Computed values

## trigonal Ag3CuAl2 (P3m1), Zn_Al defect (site 2 of 2), 1 out of 8
OFR2 results
density of states within about 0.4 eV of the Fermi energy: 0.270 states/eV per atom

## tetragonal Nb3W2Mo (P4mm), neutral V_W defect (14-fold site), simulation box of 24 atoms
r²SCAN results
density of states within about 0.4 eV of the Fermi energy: 0.818 states/eV per atom

## cubic MoCu3Te4 (P-43m)
GGA-PBEsol results
density of states within about 0.4 eV of the Fermi energy: 0.659 states/eV per atom

## In7N6As (P1), neutral In vacancy (site 1 of 7), 28-atom cell
GGA-PBEsol results
density of states within about 0.4 eV of the Fermi energy: 0.102 states/eV per atom

## orthorhombic CsAgF3 (Cmmm)
r2SCAN+SOC results
density of states within about 0.4 eV of the Fermi energy: 0.270 states/eV per atom

## Sr2Pt3Sn (R-3m), Ba substituting for Sr, 1 in 8
HSE results
density of states within about 0.4 eV of the Fermi energy: 0.369 states/eV per atom

## cubic Sc15RuN16 (Im-3m)
r²SCAN results
density of states within about 0.4 eV of the Fermi energy: 0.150 states/eV per atom
spin polarization near EF: -60.70 %
largest single-site spin moment (m_max): 0.634 μ_B

## Sc4RhZnGa2 (R-3m), neutral Ga-on-Rh antisite, 32-atom cell
LDA results
density of states within about 0.4 eV of the Fermi energy: 0.577 states/eV per atom